Y3Ni2Si2 (Immm), (010) surface, 10.1 Å film / HSE06 (remark: doubtful: it includes the strain energy of another functional's geometry) / surface energy: 1.6 J/m2
Fe2PtNi (I4/mmm), (100) surface, 5.5 Å film / r2SCAN+rVV10 (remark: doubtful: it includes the strain energy of another functional's geometry) / surface energy: 2.7 J/m2
TiSe (titanium(II) selenide), (11-20) film, about 8 Å thick, with S for the outermost Se / HISS / work function: 3.2 eV
BaAu2SnS4 (I222) / PET-OMat-S (machine-learned potential) / shear modulus (Hill average): 8.88 GPa / Young's modulus (Hill average): 23.85 GPa / Poisson's ratio (Hill average): 0.343 / longitudinal speed of sound in a polycrystal: 2.523 km/s / transverse speed of sound in a polycrystal: 1.234 km/s / elastic Debye temperature: 136.4 K